formula  symmetry  theory  ΔE_mix vs. F-43m CdZnGa4O8 and F-43m CdZnAl4O8 [meV per atom]
rhombohedral CdZnAlGa3O8  R3m  PBEsol  3.822